First-principles data

| Crystal | Symmetry | System | Functional | Remark | M_tot per cell [Bohr magnetons] | Maximum local spin moment [Bohr magnetons] |
|---|---|---|---|---|---|---|
| cesium yttrium cadmium selenide CsYCdSe3 | Cmcm, #63 | neutral cadmium vacancy defect, supercell size: 36 atoms | PW91 | doubtful: the moment doesn't fit the electron count, so bands are partly filled on this k-mesh | 1.663 | 0.177 |